First-principles data

| compound | space group | case | method | remark | hafnium-177 hyperfine interaction tensor eigenvalue closest to zero [MHz] | ¹⁷⁷Hf HFC principal value A_ii (second largest in magnitude) [MHz] | ¹⁷⁷Hf A-tensor eigenvalue of largest magnitude [MHz] |
|---|---|---|---|---|---|---|---|
| monoclinic HfO2 | P21/c | P on O's site, charge +2, spin 1/2, on the O site with 3 Hf at a mean 2.08 Å, about C1 symmetry, nucleus: Hf with 6 O at 2.03 to 2.27 Å and 1 P at 2.82 Å, 2.82 Å from the atom with the most spin | HSE06 | this charge is never the stable one; the isotropic part lacks core polarization | 44.1 | 45.2 | 69.9 |